DFT results

r²SCAN+rVV10 run on (001)-oriented stannite Cu2SiTe4Zn surface, terminated by a half-occupied layer of Cu over 2 Te finished: outward relaxation of surface Cu atoms relative to the slab center = -1.18 Å
r2SCAN meta-GGA run on (100)-oriented CdNi2Pr2 surface in P4/mbm, terminated by Pr over Ni finished: outward relaxation of surface Pr atoms relative to the slab center = -0.04 Å
r²SCAN+rVV10 run on MgCd2Se3 in Imm2, (010) surface, ending in CdSe over MgSe finished: outward relaxation of surface Se atoms relative to the slab center = 0.18 Å, outward relaxation of surface Cd atoms relative to the slab center = -0.53 Å
r2SCAN meta-GGA run on (0001)-oriented Al4Zr5 surface in P63/mcm, terminated by a half-occupied layer of Zr2Al over Zr3Al3 finished: outward relaxation of surface Zr atoms relative to the slab center = -0.12 Å, outward relaxation of surface Al atoms relative to the slab center = -0.06 Å
r2SCAN meta-GGA run on RhPt4 in I4/m, (121) surface, ending in RhPt4 over RhPt4 finished: outward relaxation of surface Pt atoms relative to the slab center = 0.00 Å, outward relaxation of surface Rh atoms relative to the slab center = -0.06 Å
r2SCAN meta-GGA run on (001)-oriented Sc5Se5Si surface in C2/m, terminated by a half-occupied layer of Se over ScSe finished: outward relaxation of surface Se atoms relative to the slab center = 0.02 Å
r²SCAN+rVV10 run on (10-1)-oriented O5SeU surface in P21/m, terminated by Se (out of O2Se) over 2 O, 2 O (out of O2Se) and O finished: outward relaxation of surface Se atoms relative to the slab center = -0.16 Å
r2SCAN meta-GGA run on CoSF in P2/m, (101) surface, ending in F over S finished: outward relaxation of surface F atoms relative to the slab center = -0.09 Å
r2SCAN meta-GGA run on CaBiO2F in P21/m, (100) surface, ending in F over CaBi finished: outward relaxation of surface F atoms relative to the slab center = -0.33 Å
r2SCAN meta-GGA run on (010)-oriented Ag4Ca3In2 surface in C2/m, terminated by Ag4Ca3In2 over Ag4Ca3In2 finished: outward relaxation of surface Ag atoms relative to the slab center = -0.07 Å, outward relaxation of surface In atoms relative to the slab center = 0.09 Å
r2SCAN meta-GGA run on (100)-oriented Na2O7S2 surface in P-1, terminated by a half-occupied layer of O over a half-occupied layer of O and O finished: outward relaxation of surface O atoms relative to the slab center = 0.06 Å
r2SCAN meta-GGA run on (100)-oriented rock-salt AsZr surface, terminated by AsZr over AsZr finished: outward relaxation of surface Zr atoms relative to the slab center = -0.21 Å, outward relaxation of surface As atoms relative to the slab center = 0.18 Å
r²SCAN+U run on (131)-oriented Mg5NiO6 surface in C2/m, terminated by Mg5NiO6 over Mg5NiO6 finished: outward relaxation of surface O atoms relative to the slab center = 0.02 Å, outward relaxation of surface Mg atoms relative to the slab center = -0.02 Å, outward relaxation of surface Ni atoms relative to the slab center = -0.05 Å
r2SCAN meta-GGA run on Y2WO6 in P212121, (011) surface, ending in half a plane of O over O finished: outward relaxation of surface O atoms relative to the slab center = 0.07 Å
r2SCAN meta-GGA run on KO3 in I4/mcm, (110) surface, ending in half a plane of K over O finished: outward relaxation of surface K atoms relative to the slab center = -0.32 Å
r2SCAN meta-GGA run on (110)-oriented SbZr2 surface in I4/mmm, terminated by a half-occupied layer of Zr over ZrSb finished: outward relaxation of surface Zr atoms relative to the slab center = -0.10 Å
r2SCAN meta-GGA run on (001)-oriented CaHfPt2 surface in P4/mmm, terminated by a half-occupied layer of Ca over Pt finished: outward relaxation of surface Ca atoms relative to the slab center = -0.29 Å
r2SCAN meta-GGA run on TaMoC in P4/nmm, (100) surface, ending in half a plane of TaMoC over TaMoC finished: outward relaxation of surface Ta atoms relative to the slab center = -0.27 Å, outward relaxation of surface Mo atoms relative to the slab center = -0.15 Å, outward relaxation of surface C atoms relative to the slab center = -0.09 Å
r²SCAN+rVV10 run on (0001)-oriented 1T-PtSe2 surface, terminated by Se over Pt finished: outward relaxation of surface Se atoms relative to the slab center = 0.04 Å
r2SCAN meta-GGA run on (100)-oriented AlAuNd surface in Pnma, terminated by Nd over Al finished: outward relaxation of surface Nd atoms relative to the slab center = -0.28 Å
r2SCAN meta-GGA run on (100)-oriented AlFeRhTi surface in F-43m, terminated by a half-occupied layer of FeRh over TiAl finished: outward relaxation of surface Fe atoms relative to the slab center = -0.29 Å, outward relaxation of surface Rh atoms relative to the slab center = -0.20 Å
r2SCAN meta-GGA run on (100)-oriented CsNdO12P4 surface in P21, terminated by O over O and P finished: outward relaxation of surface O atoms relative to the slab center = 0.14 Å
r²SCAN+rVV10 run on (010)-oriented InSSb surface in Cm, terminated by InSSb over InSSb finished: outward relaxation of surface In atoms relative to the slab center = -0.41 Å, outward relaxation of surface S atoms relative to the slab center = -0.04 Å
r2SCAN meta-GGA run on (001)-oriented CN2Ti3 surface in Immm, terminated by a half-occupied layer of TiC over TiN finished: outward relaxation of surface Ti atoms relative to the slab center = -0.26 Å, outward relaxation of surface C atoms relative to the slab center = -0.08 Å
r²SCAN+rVV10 run on (100)-oriented ordered Cd0.75Zn0.25Se surface in P-43m, terminated by a half-occupied layer of Cd over 2 Se finished: outward relaxation of surface Cd atoms relative to the slab center = -1.32 Å
r2SCAN meta-GGA run on Li7Ge2 in Cmmm, (100) surface, ending in 2 Li over Li3Ge finished: outward relaxation of surface Li atoms relative to the slab center = 0.05 Å
r2SCAN meta-GGA run on Ta4MoFe in P4/mmm, (103) surface, ending in Ta4MoFe over Ta4MoFe finished: outward relaxation of surface Ta atoms relative to the slab center = -0.05 Å, outward relaxation of surface Fe atoms relative to the slab center = -0.23 Å, outward relaxation of surface Mo atoms relative to the slab center = -0.03 Å
r2SCAN meta-GGA run on (100)-oriented AgAlAu2 surface in P4/mmm, terminated by a half-occupied layer of Au over AgAl finished: outward relaxation of surface Au atoms relative to the slab center = -0.04 Å
r2SCAN meta-GGA run on (112)-oriented MnRh2Sb surface in I4/mmm, terminated by MnRh2Sb over MnRh2Sb finished: outward relaxation of surface Rh atoms relative to the slab center = -0.20 Å, outward relaxation of surface Mn atoms relative to the slab center = 0.07 Å, outward relaxation of surface Sb atoms relative to the slab center = 0.13 Å
r2SCAN meta-GGA run on RhSbS in P213, (100) surface, ending in SbS over Rh finished: outward relaxation of surface S atoms relative to the slab center = -0.13 Å, outward relaxation of surface Sb atoms relative to the slab center = 0.01 Å
r²SCAN+rVV10 run on (101)-oriented Bi2MnSe4 surface in C2/m, terminated by Se over Se and Se finished: outward relaxation of surface Se atoms relative to the slab center = 0.02 Å
r2SCAN meta-GGA run on (110)-oriented N4Ti3V surface in Cmmm, terminated by a half-occupied layer of TiV over 2 N finished: outward relaxation of surface Ti atoms relative to the slab center = -0.25 Å, outward relaxation of surface V atoms relative to the slab center = -0.36 Å